DFT results

PET-MAD-S 1.6 (machine-learned potential) predicts that Tl₂ZnTiS₄ [C2/m, no. 12] has a bulk elastic modulus of 35 GPa.
PBEsol predicts that Ag2S [Pn-3m] has a bulk elastic modulus of 55 GPa.
PET-OMat-S (machine-learned potential) predicts that PdPtSi [P-62m] has a bulk elastic modulus of 189 GPa.
SevenNet-l3i5 (machine-learned potential) predicts that V₃Mn₃Sn₂ [Amm2, no. 38] has a bulk elastic modulus of 144 GPa.